According to DD-PBE0 on HSE06 geometries, a Hf–vacancy defect pair (Hf_Al–Vac_N) in AlN (charge +1, spin 1/2, about Cs symmetry, nucleus: Al with 3 N at 1.86 to 1.89 Å, 2.98 Å from the atom with the most spin) has a quadrupole coupling eQVzz/h of ²⁷Al of 14.4 MHz and a net spin on the atom (in its Voronoi cell) of 0.036 electrons.
At the HSE06 level, Ta on Al's site in alpha-Al2O3 (space group R-3c) (charge -3, spin 1/2, about C1 symmetry, nucleus: Al with 6 O at 1.86 to 2.07 Å, 3.59 Å from the atom with the most spin) (remark: this charge is never the stable one) shows a quadrupole coupling eQVzz/h of ²⁷Al of 4.57 MHz, a field-gradient asymmetry η of 0.66, a net spin on the atom (in its Voronoi cell) of 0.002 electrons, a net s spin on the atom (in its PAW sphere) of 0.001 electrons and a net p spin on the atom (in its PAW sphere) of 0.001 electrons.